Calculated properties

Crystal & Symmetry & Case & Functional & Remark & Result \\
\hline
Co₂LaAsN & Cmcm & - & DFT-PBEsol & - & density of states N(E) averaged over approximately EF ± 0.2 eV 0.742 states/eV per atom; spin polarisation near the Fermi level -10.03 %; highest spin moment of any atom 0.607 μ_B \\
GaCd₂CuTeS₃ & Cm & - & DFT-HSE06 & - & ρ 4.983 g/cm^3; average distance from each atom to its closest neighbor 2.411 angstrom; lattice parameter a 8.236 angstrom; b lattice parameter 8.123 angstrom; lattice constant c 7.076 angstrom; β angle of the conventional unit cell 125.0 degrees \\
Sc₄AsTe₃ & I4/mmm & Br substitutional on Te (site 1 of 2), site fraction 1/12 & DFT (LDA) & doubtful: it includes the strain energy of another functional's geometry & substitution energy 0.03 eV \\
ordered Rb₀.₅Li₀.₅Cl & P4/nmm & (100)-oriented surface, d_slab = 11.8 Å & PET-MAD-S 1.6 (machine-learned potential) & - & surface energy γ 0.22 J m⁻² \\
PdSrP & P6̄m2 & (112̄0)-oriented surface, d_slab = 10.2 Å & DFT-r2SCAN & - & average distance from each atom to its closest neighbor 2.608 angstrom; extent of the slab's atomic coordinates along the surface normal 8.351 angstrom; minimum nearest-neighbour distance 2.289 angstrom \\
Mo₅Nb₄Ti & P4/mmm & (110)-oriented surface, d_slab = 4.5 Å & r2SCAN+rVV10+SOC & doubtful: it includes the strain energy of another functional's geometry & surface energy γ 2.95 J m⁻² \\
CaAl2Te4 & I422 & (100) surface, 12.0 Å film & DFT-PBEsol & - & ionisation energy 5.56 eV \\
Bi₂RuNaO₆ & R3 & neutral Na interstitial, 30-atom cell, chemical potentials of the pure elements & PET-OMAD-S (machine-learned potential) & - & E_f -0.19 eV \\
InNi₄Pd & F4̄3m & - & HISS & - & density of states N(E) averaged over approximately EF ± 0.4 eV 0.527 states/eV per atom \\
ZnPd₂Ca₂ & C2/m & - & PET-OMat-S (machine-learned potential) & - & volume 21.9 Å^3/atom \\
AlRu₃NbTi & Amm2 & (010)-oriented surface, d_slab = 4.3 Å & DFT-PBEsol & - & density of states N(E) averaged over approximately EF ± 0.2 eV 0.699 states/eV per atom \\
SnGa₂CdO₆ & C2/c & (001)-oriented surface, d_slab = 11.1 Å & r2SCAN-L & doubtful: it includes the strain energy of another functional's geometry & surface energy γ 1.11 J m⁻² \\
Mg6CdZnO8 & C2/m & neutral O vacancy (site 2 of 4), 32-atom cell & DFT-HSE06 & - & calculated maximum gap around the Fermi energy 2.861 eV; calculated occupied-unoccupied gap 2.861 eV \\
manganese(II,III) oxide & I4₁/a & neutral Mn vacancy (site 2 of 2), 28-atom simulation cell, O-rich chemical potentials & DFT-HSE06 & doubtful: it includes the strain energy of another functional's geometry & E_f 0.71 eV \\
ZnMnCr₂F₈ & C2/m & (100)-oriented surface, d_slab = 10.2 Å & DFT-HSE06 & not the ground state & ionisation energy 3.70 eV \\
SrYO4 & C2/m & - & DFT-HSE06 & doubtful: it relaxed to a cell whose proportions differ from the given one's by over 8% & density of states N(E) averaged over approximately EF ± 0.4 eV 0.102 states/eV per atom \\
AuCu₂Y₃ & P4/mmm & - & DFT (LDA) & - & calculated energy gap 0.00 eV \\
Co₂Sc₂Si & Immm & (100)-oriented surface, d_slab = 5.6 Å & TM & doubtful: it includes the strain energy of another functional's geometry & surface energy γ 2.19 J m⁻² \\
LiYF4 & I41/a & - & DFT-PBEsol & doubtful & mh* (harmonic average over directions) 8.398 m_0 \\
Tl₂MgSiTe₄ & I4̄2m & (100)-oriented surface, d_slab = 16.7 Å & HISS & - & calculated energy gap 1.44 eV \\
Zn₂Cu₂Sr₃As₄ & P3̄m1 & neutral Cu on the As site (3-fold site), 33 atoms/cell & SCAN+rVV10 & - & density of states N(E) averaged over approximately EF ± 0.4 eV 0.184 states/eV per atom \\
Pd₈ON₁₅ & R3̄ & near configuration & r2SCAN+rVV10 & - & calculated occupied-unoccupied gap 0.000 eV \\
AlGa₅P₃Sb₃ & Pmm2 & neutral P vacancy (site 2 of 3), 24-atom cell, chemical potentials of the pure elements & DFT-PBEsol & - & E_f 2.93 eV \\
Ag₃Te₂ & P4̄2₁m & (101)-oriented surface, d_slab = 8.3 Å & DFT (LDA) & - & density of states N(E) averaged over approximately EF ± 0.2 eV 0.564 states/eV per atom \\
Li₄OBr₂ & I4/mmm & (100)-oriented surface, d_slab = 5.8 Å & HSE12s & - & conduction band minimum below the vacuum level 1.77 eV \\
RhTi₂ & Cmcm & neutral Rh vacancy, 36 atoms/cell & BEEF-vdW & - & density of states N(E) averaged over approximately EF ± 0.4 eV 0.982 states/eV per atom \\
GaAl₃InSb₅ & Cm & - & DFT-r2SCAN & - & average distance from Al to its 4 nearest neighbors 2.680 angstrom; average distance from Ga to its 4 nearest neighbors 2.674 angstrom \\
TiBi₂CaO₆ & R3 & Hf substitutional on Bi (3-fold site), site fraction 1/6 & DFT-PBEsol & - & net spin magnetization integrated over the cell 1 μ_B; highest spin moment of any atom 0.359 μ_B \\
LaPt2Ge & Pnma & (110) surface, 7.7 Å film & r2SCAN+SOC & - & WF 3.63 eV \\
molybdenum oxytrichloride & C2 & N substitutional on O, site fraction 1/6 & r2SCAN+rVV10 & - & lattice parameter a 12.15 angstrom; b lattice parameter 3.936 angstrom; lattice constant c 10.61 angstrom; mean distance between the dopant and the closest atom 1.662 angstrom; volume change per atom 0.335 % \\
tantalum pentoxide & Cmmm & neutral Ta interstitial, 28-atom simulation cell, Ta-rich chemical potentials & DFT-r2SCAN & - & E_f 3.11 eV \\
Co₄TaNb₃Si₄ & Pmm2 & - & DFT-PBEsol & - & volume 13.3 Å^3/atom \\